Q: What does r²SCAN give for tetragonal AuTaTi2 (space group P4/mmm)?
A: The reflectance dip wavelength is 410 nm and the reflectivity at the bottom of the spectral dip is 47 %.

Task: estimate the r²SCAN+rVV10 result for orthorhombic Ca8P5 (space group Amm2).
Answer: formation energy per atom -1.27 eV/atom